Formula, Space group, Functional, Calculated density [g/cm3], E_hull (compound itself excluded from the hull) [meV per atom], Cohesive energy (E_coh) [eV/atom], DOS at EF [per eV per atom]
tetragonal CaPt2Al2, "P4/nmm, no. 129", r²SCAN, 8.72, 7, 5.23, 0.49